Computed values

crystal, case, method, remark, normal component of the electric field within the film (negative if directed against the polarisation) [MV/cm]
ferroelectric Pca2_1 Hf0.5Zr0.5O2(001) film sandwiched between W(110) electrodes under short-circuit conditions, "8 cation planes thick, ordered alloy, bcc W strained to fit the film, abrupt single-domain model, polarization counted from cubic fluorite, with W in place of all the outermost cations and 1 O added for each outermost cation at its top interface, polarized away from the top interface", PBEsol on r2SCAN+rVV10 geometries, not checked against measurements; the film became distorted at an interface, -2.4
(0001)-oriented wurtzite Al0.67Sc0.33N between shorted (111)-oriented platinum electrodes, "t = 8 cation planes, chain-ordered alloy with zigzag chains of the less abundant cation, fcc Pt lattice-matched to the film by strain, abrupt single-domain model, top interface with a complete Ga layer in place of the film's outermost cations, P away from the top interface", r2SCAN+rVV10, not checked against measurements, 3.4
shorted capacitor of polar (Pca21) Hf0.5Zr0.5O2 (001) on Ti-ended TiN(111) and under Ta-ended TaN(111), "8 cation planes thick, ordered alloy, rock-salt TiN and rock-salt TaN strained to fit the film, abrupt single-domain model, polarization counted from cubic fluorite, polarized away from the top interface", r2SCAN+rVV10, not checked against measurements; an electrode reconstructed; the film became distorted at an interface, -3.8
shorted capacitor of polar (Pca21) Hf0.5Zr0.5O2 (001) on Ti-ended TiN(111) and under Mo(110), "8 cation planes thick, ordered alloy, rock-salt TiN and bcc Mo strained to fit the film, abrupt single-domain model, polarization counted from cubic fluorite, polarized away from the top interface", TASK on r2SCAN+rVV10 geometries, not checked against measurements; the film became distorted at an interface, -7.1
ferroelectric Pca2_1 ZrO2(001) film sandwiched between Mo(110) electrodes under short-circuit conditions, "8 cation planes, body-centred cubic Mo strained to fit the film, ideally sharp interfaces, monodomain, P taken relative to cubic fluorite, top interface with 1/2 N added and 1/2 O removed per outermost cation, P toward the top interface", TASK on r2SCAN+rVV10 geometries, not checked against measurements, -4.8
ferroelectric Pca2_1 Hf0.5Zr0.5O2(001) film sandwiched between Mo(110) electrodes under short-circuit conditions, "8 cation planes thick, ordered alloy, bcc Mo strained to fit the film, abrupt single-domain model, polarization counted from cubic fluorite, with 1 O added for each outermost cation at its top interface, polarized away from the top interface", TASK on r2SCAN+rVV10 geometries, not checked against measurements, -3.0
a shorted capacitor of wurtzite AlN (0001) between Ti-ended TiN(111) electrodes, "8 cation planes thick, rock-salt TiN strained to fit the film, abrupt single-domain model, with 1 N added for each outermost cation at its top interface, polarized toward the top interface", TASK on r2SCAN+rVV10 geometries, not checked against measurements, 5.9
ferroelectric Pca2_1 ZrO2(001) film sandwiched between Cu(111) electrodes under short-circuit conditions, "monodomain ferroelectric 8 cation layers thick, fcc Cu strained to be commensurate with it, sharp interfaces, zero of polarization at cubic fluorite", PBEsol on r2SCAN+rVV10 geometries, not checked against measurements, 3.8
Pt(111)/Pca2_1-Hf0.5Zr0.5O2(111)/Pt(111) junction in short circuit, "6 cation planes thick, ordered alloy, fcc Pt strained to fit the film, abrupt single-domain model, polarization counted from cubic fluorite, with Y in place of all the outermost cations and 1/2 O removed for each outermost cation at its top interface, polarized away from the top interface", r2SCAN+rVV10, not checked against measurements, -6.5
a shorted capacitor of polar (Pca21) Hf0.5Zr0.5O2 (001) between Ti-ended TiN(111) electrodes, "8 cation planes thick, ordered alloy, rock-salt TiN strained to fit the film, abrupt single-domain model, polarization counted from cubic fluorite, with W in place of all the outermost cations and 1 O added for each outermost cation at its top interface, polarized toward the top interface", PBEsol on r2SCAN+rVV10 geometries, not checked against measurements; sensitive to spin, 6.6
a shorted capacitor of polar (Pca21) ZrO2 (001) between Ti-ended TiN(111) electrodes, "8 cation planes thick, rock-salt TiN strained to fit the film, abrupt single-domain model, polarization counted from cubic fluorite, with 1/2 O added and 1/2 H added for each outermost cation at its top interface, polarized away from the top interface", r2SCAN+rVV10, "not checked against measurements; a band edge is near the Fermi level in r2SCAN+rVV10, so carriers may spill into the film", -3.3
wurtzite Ga0.67Sc0.33N(0001) sandwiched between short-circuited Zr-terminated ZrB2(0001) electrodes, "film 8 cation planes thick, ordered alloy with zigzag chains of the rarer cation, AlB2-type ZrB2 electrodes strained to fit it, single polarization domain", RPBE on r2SCAN+rVV10 geometries, "not checked against measurements; an interface reacted; carriers spilled into the film in r2SCAN+rVV10, so barriers and fields reflect a pinned band edge, not the interface", 9.7